{"compound": "MgGeO3", "space_group": "C2/m", "method": "PBEsol", "formation energy [eV per atom]": -2.20, "measured": "MgGeO3 (phase not stated): formation enthalpy -1208.3 kJ/mol (298 K)"}
{"compound": "AgAsCu2O4", "space_group": "I-42m", "method": "PBEsol+U", "density of states within about 0.2 eV of the Fermi energy [states/eV per atom]": 0.334}